Computed values

Calculations on Ta replacing In (Ta_{In}) in B2 InPd (1 of 16 replaced) with optB86b-vdW yield a N(E) within ~0.4 eV of E_F of 0.445 states/eV per atom.
With DFT-LDA, we obtain for a (11-20) slab of Co4Ir3 (space group #166) (film thickness 5.2 Å) a N(E) within ~0.2 eV of E_F of 1.547 states/eV per atom, a degree of spin polarisation around E_F of -18.38 % and a max. atomic spin moment m_s of 1.843 μ_B.
With HSE06 hybrid DFT, we obtain for a (0001) slab of Ca2RuZn6 (space group #164) (film thickness 11.6 Å) a vacuum work function of 3.7 eV.
Calculations on Au2Cu3La2Pt (space group #8) with PET-MAD-S 1.6 (machine-learned potential) yield a volume of 20 A^3/atom.